According to r2SCAN, Sr6Y2Ga4O15 in P2/c has an enthalpy of formation of -2.9 eV/atom.
According to PBEsol+DMFT at 768 K with U = 10 eV, J = 1.13 eV and a fixed double counting, Co3Ga2Ge2 in Immm (u: 10.0, j: 1.13, double counting: fixed, bands: pbesol, kelvin: 768) has a minimum of the magnetic-ion character at the VBM and at the CBM (DMFT, 0 if gapless or if the gap is set by a wide band) of 0.00 %.
At the r2SCAN level, Eu3InO in Pm-3m shows a calculated density of 7.61 g/cm3, an energy relative to the most stable decomposition products of -35 meV/atom, a cohesive energy (E_coh) of 3.88 eV/atom and a DOS at the Fermi level of 1.55 per eV per atom.
At the r2SCAN level, ZrZnGa2 in P4/mmm shows a calculated VBM–CBM gap of 0.0 eV.
According to r2SCAN, the (312) surface of Zn4BeS5 in I-4 has a specific surface energy of 0.6 J/m^2.
At the r2SCAN+rVV10 level, AgHg2AlTe4 in I-4 shows a calculated density of 6.70 g/cm3, an energy relative to the most stable decomposition products of 6 meV/atom and a cohesive energy (E_coh) of 2.58 eV/atom.
At the r2SCAN level, the (113) surface of Fe3Al2Si4 in Cmcm (no spin) shows a specific surface energy of 1.9 J/m^2.
At the r2SCAN level, RaSi7P10 in P1 shows an enthalpy of formation of -0.4 eV/atom.
According to an optimally tuned hybrid with spin-orbit coupling, SrMgF4 in Cmc2_1 has a calculated VBM–CBM gap of 12.5 eV.
According to r2SCAN, Hf2Si in I4/mcm has a modulus of rigidity (G) of 109 GPa and a Young's modulus E of 263 GPa.
At the r2SCAN+DMFT at 600 K with a fixed double counting, paramagnetic level, Ti2SiC MAX phase shows a DMFT gap in the paramagnetic phase of 0.0 eV, an effective mass enhancement from dynamical mean-field theory of 1.11, a Sommerfeld parameter γ per f.u. in dynamical mean-field theory (DMFT) of 4.5 mJ/(mol K²), a largest single-axis instantaneous local moment from dynamical mean-field theory of 1.55 μB and a largest long-lived local moment along one axis in paramagnetic DMFT of 0.08 μB.
At the r2SCAN level, LiH3As2O7 in C2/m shows a modulus of rigidity (G) of 25 GPa and a Young's modulus E of 64 GPa.
According to r2SCAN, Ti3Ta2C5 in C2/m has an enthalpy of formation of -0.9 eV/atom.
According to diffusion Monte Carlo on cohesion (with LDA's fixed nodes, against r2SCAN), Sr(OH)F in Pmn2_1 has a DMC correction to the cohesive energy of -0.05 eV/atom.
According to r2SCAN, TiP in I4_1md (no spin) has a modulus of rigidity (G) of 63.9 GPa and a Young's modulus E of 167 GPa.
At the the RPA on the spins' coupling (on r2SCAN+U's orbitals) level, CaIrF6 in R-3 (remark: too small to rank the orders) shows a FM stabilisation energy in the random-phase approximation (RPA) of 0.0 meV per magnetic atom.
At the r2SCAN level, Rb2KAlO3 in C2/m shows a bulk modulus B of 43 GPa.
At the r2SCAN level, ordered Sc0.25Al0.75N in Cm shows a calculated density of 3.33 g/cm3, an energy relative to the most stable decomposition products of 157 meV/atom and a cohesive energy (E_coh) of 5.86 eV/atom.
According to HSE06, K2SrF4 in Pbam has a calculated smallest direct band-gap energy Eg,dir of 8.11 eV and a calculated SOC-corrected band gap of 8.09 eV.
At the r2SCAN level, La2Zr2O7 in Fd-3m shows a magnetic moment per atom of 0.0 μ_B/atom.
At the r2SCAN+U level, AcVO4 in P21/c shows a calculated density of 6.34 g/cm3 and an energy relative to the most stable decomposition products of -266 meV/atom.
According to HSE06, BaSn2Cl6 in C2/m has a calculated VBM–CBM gap of 4.0 eV.
At the r2SCAN+rVV10 level, chalcopyrite CdSiP2 shows a modulus of rigidity (G) of 42 GPa and a Young's modulus E of 109 GPa.
At the r2SCAN level, TaCu3 in P4/mmm shows a volume of 13 A^3/atom.